First-principles data

## a-SiO₂ with 4.1 F/nm², ligand transfer F* + CCl4 → Cl* + CFCl3, which hands Cl to a top Si atom (originally bonded to 3 O and 1 F), periodic surface cell, 1.45 nm² in area
r²SCAN+rVV10 results
remark: one patch of a glass that a learned potential made; the saddle covers only part of the step; the saddle may be that of another motion; the surface is metastable, as it has a lower form
Bader charge of the reacting Si atom at the transition state: 3.32 e
Bader charge of the reacting F atom at the transition state: -0.88 e
Bader charge of the reacting C atom at the transition state: 0.53 e
Bader charge of the reacting Cl atom at the transition state: -0.79 e